At the r2SCAN ΔSCF level, an O atom (of a hydroxyl; neighbours In at 2.16 Å (which has 6 O), In at 2.25 Å (6 O), Zn at 2.26 Å (5 O), Zn at 2.45 Å (5 O); H at 0.969 Å; 0.97 Å from the defect) at interstitial H (charge +1; as a hydroxyl; nearest metals In at 2.5 Å, Zn at 2.5 Å, Zn at 2.7 Å, Zn at 2.7 Å and In at 2.7 Å) in non-crystalline InGaZnO₄ formed by cooling at 270 kelvin per picosecond (remark: a learned potential made the glass; without the cell's charged background, about 0.2 eV higher per unit of positive charge) shows an O 1s binding energy relative to the average for oxygen in the defect-free film of 1.45 eV.